Within r²SCAN+rVV10, WTe4Cl6 (space group C2/c, monoclinic) is found to have an elongation of the Wulff shape of 1.3, a flatness of the crystal's equilibrium form of 1.08, a relative area of the most exposed facet family in the Wulff construction of 25 %, a Wulff-shape surface energy Σγ_hkl A_hkl/ΣA_hkl of 0.18 J m⁻², a 5 nm particle formation energy of -0.664 eV/atom and a Wulff shape sphericity Ψ of 0.92.
the Bi3SbS6 (20-1) surface (space group P21/m, monoclinic) was studied in r2SCAN meta-GGA, where its surface energy per unit area equals 0.20 J m⁻².
Within r²SCAN+rVV10, Mg2Be17 (space group R-3m, rhombohedral) is found to have a G of 96 GPa and an E-modulus of 219 GPa.
Within r²SCAN+rVV10, the SrSn3Se4 (11-1) surface (space group Pm, monoclinic) is found to have a surface energy per unit area of 0.44 J m⁻².
Within r²SCAN+rVV10, LaAsP4 (space group P21/m, monoclinic) is found to have a ρ of 4.12 g/cc, an energy relative to competing phases of 9 meV atom⁻¹ and an atomisation energy per atom of 4.25 eV/atom.
Within r2SCAN meta-GGA, the (111) surface of Mn11Pd21 (space group P4/mmm) is found to have a r2SCAN energy change on adsorption of H2S without dissociation of -0.56 eV.
Within r2SCAN meta-GGA, the Y12Co6Si (111) surface (space group Im-3, cubic) is found to have a surface energy per unit area of 1.21 J m⁻².
TaPd (space group P4/nmm, tetragonal) was studied in DFT (PBEsol), where its ρ equals 14.81 g/cc, its energy relative to competing phases equals 4 meV atom⁻¹ and its electronic density of states at the Fermi level N(E_F) equals 0.53 per eV per atom.
the filled β-Mn-type Mo3Ni2N (211) surface (spin-unpolarized) was studied in r2SCAN meta-GGA, where its workfunction equals 4.03 eV.
Within r²SCAN+rVV10, YSc2Sb (space group P42/n) is found to have a formation energy from the elements of -0.66 eV/atom.
Within spin-polarised G0W0@HSE06, RbCrF6 (space group R-3, rhombohedral) (start: HSE06) is found to have an E(lowest unoccupied d) − E_CBM (G₀W₀/HSE06) of 0.00 eV.
NbNi2B2 (space group C2/m) was studied in r2SCAN meta-GGA, where its volume equals 9.9 Å³/atom.
Zn2TaN3 (space group Cmc21, orthorhombic) (face: (0 1 0)) was studied in r2SCAN meta-GGA, where its Wulff-shape surface energy Σγ_hkl A_hkl/ΣA_hkl equals 1.542 J m⁻², its flatness of the crystal's equilibrium form equals 1.26 and its relative area of the {010} form in the equilibrium morphology equals 4 %.
Within the study of adsorption in BEEF-vdW (on RPBE's structures), the SrAg2Si2 (112) surface (space group I4/mmm, tetragonal) is found to have a σ_BEEF-vdW(ΔE_ads(O)) of 0.27 eV, a BEEF-vdW uncertainty in the adsorption energy of OOH of 0.44 eV and a Bayesian error estimate (BEEF-vdW) for the difference in oxygen and OOH adsorption energies of 0.27 eV.
Within r2SCAN meta-GGA, Mn5Co6Ge (space group Immm) is found to have a largest atom-resolved magnetic moment of 3.09 μ_B, a net magnetization of 1.78 T, an abs((N_↑ − N_↓)/(N_↑ + N_↓)) at E_F of 99 % and an energy of the lowest non-ferromagnetic order relative to the ferromagnetic state of 50 meV per magnetic atom.
Within r2SCAN meta-GGA, double perovskite Ca2AlNbO6 is found to have a G of 111 GPa and an E-modulus of 277 GPa.
rock-salt SnTe was studied in r2SCAN meta-GGA, where its ρ equals 6.33 g/cc, its energy relative to competing phases equals -31 meV atom⁻¹ and its atomisation energy per atom equals 3.03 eV/atom. Measurements on SnTe (Fm-3m) find a density of 6.45 g/cm³ (298 K) and a cohesive energy of 568 kJ/mol (heats of formation).
Within r²SCAN+rVV10, La5PTe4 (space group I4/mmm, tetragonal) is found to have a ρ of 6.32 g/cc, an energy relative to competing phases of 36 meV atom⁻¹, an atomisation energy per atom of 5.31 eV/atom and an electronic density of states at the Fermi level N(E_F) of 0.54 per eV per atom.
Within r2SCAN meta-GGA, the (110) surface of YCu3V4O12 (space group Im-3) is found to have a surface energy per unit area of 1.22 J m⁻².
ilmenite-type ZnSnO3 was studied in r²SCAN+rVV10, averaged at 300 K, where its average hole effective mass equals 3.40 mₑ.
The (100) surface of Bi2Fe4O9 (space group Pbam) was studied in r²SCAN+U, where its H adsorption energy at an anion site equals -1.09 eV.
Within r2SCAN meta-GGA, Sc5Zr5Ga6 (space group Amm2) is found to have a net magnetization of 0.00 μB per atom.
Cu2MoO4 (space group C2/c) was studied in r²SCAN+rVV10, where its net magnetization equals 0.00 μB per atom.
CaLaMgTaO6 (space group Pc, monoclinic) was studied in HSE06 hybrid DFT, where its volume equals 12.3 Å³/atom.